Computed values

We ran r2SCAN on V3W4C2N5 (space group P3m1) and found that its a-axis length is 2.841 angstrom and its c-axis length is 19.25 angstrom.

When the (110) surface of CaSc4Ni5 (space group P4/mmm) (4.5 Å film) is calculated with vdW-DF3-opt2 (remark: doubtful: it includes the strain energy of another functional's geometry), the specific surface energy is 1.29 J m-2.

When a substitutional Re impurity at the Ta site in tantalum telluride (TaTe4) (space group C2/c) (1 in 6) is calculated with PBEsol (remark: doubtful), the energy of substitution is 2.04 eV.

When a (100)-oriented film of Sr-Au-Zn-In compound SrAu4ZnIn (about 7 Å thick) is calculated with PBEsol, the a-axis length is 5.462 angstrom, the lattice parameter b is 7.099 angstrom, the average distance from each atom to its closest neighbor is 2.769 angstrom and the out-of-plane distance between the outermost atoms is 5.819 angstrom.

When a nanosheet of TeSe2 (space group C2) (2 layers) is calculated with SCAN+rVV10, the energy of cleavage is 0.35 J m-2.

We ran HISS on orthorhombic Co2Si and found that its average DOS within approximately ±0.4 eV of the Fermi level is 0.161 states/eV per atom, its degree of spin polarisation around EF is 30.58 % and its largest atomic spin magnetic moment is 1.564 μB.

We ran BEEF-vdW on a substitutional Mg impurity at the Au site in radium gold indium oxide (Ra2AuInO4) (space group P4/mmm) (1 in 4) and found that its total spin moment per cell is 0.927 μB and its largest atomic spin magnetic moment is 0.044 μB.

When ZrVS4 (space group Pc) is calculated with BLYP, the average DOS within approximately ±0.4 eV of the Fermi level is 0.299 states/eV per atom, the degree of spin polarisation around EF is 81.73 % and the largest atomic spin magnetic moment is 1.197 μB.

We ran BEEF-vdW on the Ti-W-Cu compound TiW5Cu2 (space group P-4m2) and found that its calculated band-gap energy is 0.00 eV.

When an alpha-Cu2V2O7(0 1 0) slab (5.1 Å film) is calculated with HISS (remark: not the ground state), the magnetic moment per atom is 0.18 μB per atom.

When the (1 1 0) surface of Sc-Pd-Ag compound Sc2PdAg (space group P4/mmm) (9.4 Å film) is calculated with r2SCAN, the average DOS within approximately ±0.2 eV of the Fermi level is 0.822 states/eV per atom.

We ran PBEsol on Y2TiMnGa2B (space group Cm) and found that its formation energy referenced to the C2/m phases of Y2Mn2Ga2B and Y2Ti2Ga2B is -12.87 meV/atom, its isotropic Poisson ratio (VRH) is 0.312, its polycrystalline longitudinal elastic wave velocity vl is 5.130 km s⁻¹, its speed of sound (shear waves, polycrystal) is 2.682 km s⁻¹ and its θD from the mean sound velocity is 342.1 K.

We ran PBEsol on a L12 CrPt3(3 1 1) slab (space group Pm-3m) (3.5 Å film) and found that its magnetic moment per atom is 0.77 μB per atom.

When the (11-20) surface of vanadium silver sulfide (V3AgS6) (space group R-3) (10.9 Å film) is calculated with rMS-RPBEl, the calculated band-gap energy is 0.00 eV.

We ran SCAN+rVV10 on a sheet of Sn4PtS3Se7 (space group Cm) (1 layer) (remark: doubtful) and found that its EA is 5.07 eV.

When the (0 1 0) surface of Nb-Pd compound NbPd2 (space group Immm) (11.7 Å film) is calculated with LDA, the average DOS within approximately ±0.2 eV of the Fermi level is 0.901 states/eV per atom.